formula & system & method & remark & stable charge with the Fermi level at the VBM of monoclinic HfO2 [e] & stable charge with the Fermi level at the CBM of monoclinic HfO2 [e] \\
\hline
O vacancy with added H and F near the interface of monoclinic HfO2(001) on amorphous SiO2 & z = 0.7 Å into m-HfO2, with z = 0 at interface 1 & TASK & one site in one model; shallow levels aren't counted & 2 & 0.00 \\